r2SCAN+rVV10 gives the Ge2 O12 S1 Se3(02-21) surface in R-3 an ionization energy of 8.20 eV.
r²SCAN gives the As1 Ca2(001) surface in I4/mmm an ionization energy of 2.06 eV.